Simulation summary

Within DFT-r2SCAN, Ba1 F8 W1 (Cmcm) is found to have a magnetic moment of 0.00 μB per atom. Within r2SCAN+rVV10, B1 Ni1 Sb2 (P-4m2) is found to have a magnetic moment of 0.00 μB per atom. Co3 Ni1 Sn2 (P3) was studied in DFT-r2SCAN (remark: the magnetic order is undecided), where its magnetic moment equals 0.91 μB per atom. Within DFT-r2SCAN, Mn1 Ni1 Zr1 (Amm2) is found to have a magnetic moment of 0.86 μB per atom. chernovite-(Y) (yttrium orthoarsenate) was studied in DFT-r2SCAN, where its magnetic moment equals 0.00 μB per atom. F5 K3 Sr1 (P4/nmm) was studied in DFT-r2SCAN, where its magnetic moment equals 0.00 μB per atom. Mn2IrAl (I-4m2) was studied in DFT-r2SCAN, where its magnetic moment equals 0.01 μB per atom. Within DFT-r2SCAN, AlMo3N5 (Pmm2) is found to have a magnetic moment of 0.00 μB per atom. Within r2SCAN+rVV10, Hf2 O5 Sn1 (Pca21) is found to have a magnetic moment of 0.00 μB per atom. Bi1 Fe3 (P63/mmc) was studied in DFT-r2SCAN, where its magnetic moment equals 2.06 μB per atom. Ag1 Cu1 F6 S1 (P-1) was studied in r2SCAN+rVV10, where its magnetic moment equals 0.00 μB per atom. Within DFT-r2SCAN, MgIn (I41/a) is found to have a magnetic moment of 0.00 μB per atom. Fe5 O8 (P-1) was studied in r2SCAN+U, where its magnetic moment equals 0.31 μB per atom. Ag2HfIrO5 (Pm) was studied in DFT-r2SCAN (remark: the magnetic order is undecided), where its magnetic moment equals 0.08 μB per atom. Within r2SCAN+rVV10, niobium monoarsenide (P-6m2) is found to have a magnetic moment of 0.00 μB per atom. Within DFT-r2SCAN, Ca1 Ge1 Mn2 N4 (Pc) (remark: the magnetic order is undecided) is found to have a magnetic moment of 0.18 μB per atom. Within DFT-r2SCAN, anatase-type stannic oxide is found to have a magnetic moment of 0.00 μB per atom. Hf1 O6 W2 (P-31m) was studied in DFT-r2SCAN, where its magnetic moment equals 0.00 μB per atom. Within r2SCAN+U+rVV10, F5 Ir1 Ti1 (C2/m) (remark: the magnetic order is undecided) is found to have a magnetic moment of 0.07 μB per atom. Within DFT-PBEsol, Al2 B4 Cr1 Mn3 (Pmm2) is found to have a magnetic moment of 0.00 μB per atom. Mn1 Ti3 (Pm-3n) was studied in DFT-r2SCAN, where its magnetic moment equals 0.17 μB per atom. Within DFT-r2SCAN, Al5 Mo3 Ti2 (R-3m) is found to have a magnetic moment of 0.00 μB per atom. Within r2SCAN+rVV10, Cu2 Hg2 O5 (P42/m) (remark: the magnetic order is undecided) is found to have a magnetic moment of 0.00 μB per atom. Cs2 Ge4 Mg1 (Imm2) was studied in DFT-r2SCAN, where its magnetic moment equals 0.00 μB per atom.